First-principles data

| Formula | Space group | System | Method | Remark | Isotropic hyperfine interaction parameter for tantalum-181 [MHz] |
|---|---|---|---|---|---|
| ordered Hf<sub>0.5</sub>Zr<sub>0.5</sub>O<sub>2</sub> | Pc | pair made of substitutional Ta on the Hf site and substitutional Y on the Zr site, polar orthorhombic phase, Hf and Zr in alternate (001) planes, charge +1, spin 1/2, about C1 symmetry, nucleus: Ta with 7 O at 1.92 to 2.26 Å, part of the defect, 4.84 Å from the atom with the most spin | DD-PBE0 on HSE06 geometries | transition-metal guests' couplings missed their lab check; a lower, rearranged state exists; the PAW potential made test molecules' isotropic parts too large; the isotropic part lacks core polarization | 0.33 |
| polar orthorhombic hafnium oxide | Pca2<sub>1</sub> | pair made of substitutional Sc on the Hf site and substitutional Ta on the Hf site, charge +1, spin 1/2, about C1 symmetry, nucleus: Ta with 7 O at 1.89 to 2.21 Å, part of the defect, 3.48 Å from the atom with the most spin | PBEsol on HSE06 geometries | transition-metal guests' couplings missed their lab check; the PAW potential made test molecules' isotropic parts too large; the electron may be partly the host's own; the isotropic part lacks core polarization | -1.93 |
| monoclinic ZrO2 | P21/c | Ta on Zr's site next to interstitial H, charge -1, spin 1/2, about C1 symmetry, nucleus: Ta with 1 H at 1.81 Å and 7 O at 2.07 to 2.32 Å, part of the defect and with the most spin | HSE06 hybrid DFT | transition-metal guests' couplings missed their lab check; much of the isotropic part may be the PAW potential's error; the PAW potential made test molecules' isotropic parts too large; the orbital term is left out, and may be large; the isotropic part lacks core polarization; in a test radical the isotropic part was over 25% off the all-electron value | -495 |